First-principles data

BaTeF$_6$ (P2$_1$/c) was studied in r²SCAN, where its closest Te–F contact distance equals 1.90 Å and its closest Ba–F contact distance equals 2.61 Å.
Within r²SCAN+U, CdNi(TeO$_3$)$_2$ (P1) is found to have a closest Te–O contact distance of 1.89 Å, a closest Ni–O contact distance of 2.07 Å and a closest Cd–O contact distance of 2.23 Å.
V$_2$WCr (Fm$\bar{3}$m) was studied in r²SCAN, where its closest V–Cr contact distance equals 2.61 Å and its closest V–W contact distance equals 2.61 Å.
Y$_2$MgPt$_4$Zn$_3$ (P$\bar{4}$m2) was studied in r²SCAN, where its closest Pt–Zn contact distance equals 2.46 Å, its closest Mg–Pt contact distance equals 2.63 Å and its closest Y–Zn contact distance equals 3.09 Å.
La$_3$Ag$_3$In$_8$ (Immm) was studied in r²SCAN, where its smallest indium–indium separation d$_{min}$ equals 2.86 Å, its closest Ag–In contact distance equals 2.87 Å, its closest La–Ag contact distance equals 3.33 Å and its closest La–In contact distance equals 3.38 Å.
beta′-europium(III) molybdate was studied in r²SCAN, where its closest Mo–O contact distance equals 1.75 Å and its closest Eu–O contact distance equals 2.28 Å.
Pr$_2$GaSbO$_7$ (Imma) was studied in r²SCAN, where its closest Sb–O contact distance equals 1.99 Å, its closest Ga–O contact distance equals 2.01 Å and its closest Pr–O contact distance equals 2.26 Å.
Within r²SCAN, Zr$_4$Bi$_2$Sb (I$\bar{4}$2d) is found to have a closest Zr–Sb contact distance of 2.93 Å and a closest Zr–Bi contact distance of 3.01 Å.
ScHfW$_4$ (F$\bar{4}$3m) was studied in r²SCAN, where its smallest tungsten–tungsten separation d$_{min}$ equals 2.68 Å, its closest Hf–W contact distance equals 3.15 Å and its closest Sc–W contact distance equals 3.15 Å.
Zn$_4$Ga$_2$Al$_3$ (P3m1) was studied in r²SCAN, where its closest Zn–Ga contact distance equals 2.59 Å, its smallest zinc–zinc separation d$_{min}$ equals 2.71 Å, its closest Zn–Al contact distance equals 2.77 Å, its smallest aluminum–aluminum separation d$_{min}$ equals 2.81 Å and its smallest gallium–gallium separation d$_{min}$ equals 2.81 Å.
Within r²SCAN, NaLi$_2$Mg$_2$SbO$_6$ (C2/m) is found to have a closest Sb–O contact distance of 1.98 Å, a closest Mg–O contact distance of 2.07 Å, a closest Li–O contact distance of 2.14 Å and a closest Na–O contact distance of 2.28 Å.
α-Mn-type Sc$_5$Re$_{24}$ was studied in r²SCAN, where its smallest rhenium–rhenium separation d$_{min}$ equals 2.53 Å and its closest Sc–Re contact distance equals 2.77 Å.
Within r²SCAN, YCoSn$_3$ (Cmmm) is found to have a closest Co–Sn contact distance of 2.41 Å and a closest Y–Sn contact distance of 3.29 Å.
Within r²SCAN, CaZn$_2$AlSi (I$\bar{4}$m2) is found to have a smallest zinc–zinc separation d$_{min}$ of 2.44 Å, a closest Zn–Al contact distance of 2.56 Å, a closest Zn–Si contact distance of 2.56 Å and a closest Ca–Zn contact distance of 3.09 Å.
Within r²SCAN, TlMnSe$_2$ (R$\bar{3}$m) is found to have a closest Mn–Se contact distance of 2.63 Å and a closest Tl–Se contact distance of 3.22 Å.
HfPt$_5$ (Cmmm) was studied in r²SCAN, where its closest Hf–Pt contact distance equals 2.77 Å and its smallest platinum–platinum separation d$_{min}$ equals 2.79 Å.
Within r²SCAN, Rb$_4$HfO$_4$ (P$\bar{1}$) is found to have a closest Hf–O contact distance of 1.96 Å and a closest Rb–O contact distance of 2.78 Å.
Within r²SCAN, Sc4GaCBi (Cmcm) is found to have a closest Sc–C contact distance of 2.21 Å, a closest Sc–Ga contact distance of 2.97 Å and a closest Sc–Bi contact distance of 2.98 Å.
Within r²SCAN, CsTlCdF6 (Imma) is found to have a closest Tl–F contact distance of 2.14 Å, a closest Cd–F contact distance of 2.16 Å and a closest Cs–F contact distance of 2.99 Å.
Within r²SCAN+rVV10, Y2Sb2O (C2/m) is found to have a closest Y–O contact distance of 2.19 Å and a smallest antimony–antimony separation d$_{min}$ of 2.90 Å.
Within r²SCAN, Mg$_4$TiAu$_5$ (Pmmm) is found to have a closest Mg–Au contact distance of 2.80 Å and a closest Ti–Au contact distance of 2.81 Å.
Within r²SCAN+rVV10, C$_7$H$_4$CdN$_4$O$_3$ (P2$_1$/c) is found to have a closest C–H contact distance of 1.08 Å, a closest C–O contact distance of 1.24 Å, a closest C–N contact distance of 1.30 Å and a closest Cd–N contact distance of 2.20 Å.
Within r²SCAN+U, RbMgCrF6 (Imma) is found to have a closest Cr–F contact distance of 1.89 Å, a closest Mg–F contact distance of 1.94 Å and a closest Rb–F contact distance of 2.91 Å.
Within r²SCAN, PrAgPb (P6$_3$mc) is found to have a closest Ag–Pb contact distance of 2.90 Å and a closest Pr–Ag contact distance of 3.19 Å.